Simulation summary

trigonal ZrS2 (P-3m1, #164), (0001) in-plane biaxial strain of -2.25%, no out-of-plane cell relaxation by DFT-r2SCAN (remark: doubtful: it includes the strain energy of another functional's geometry) => total energy per atom referenced to zero strain 35.18 meV/atom
monoclinic CrMgSi (C2, #5) by DFT-PBEsol => E_form 0.1 eV/atom
Gd3AlC (Pm-3m), +1% biaxial strain in the (001) plane by DFT-PBE => D_calc 6.938 g/cm3, average nearest-neighbor distance 2.681 angstrom, shortest C–neighbor distance in the first coordination shell 2.457 angstrom, d_max from C to its first coordination shell 2.494 angstrom, out-of-plane strain normal to (001) -0.474 %
beta-Sn3N4 by PET-OMAD-S (machine-learned potential) => atomic volume 17 Å^3/atom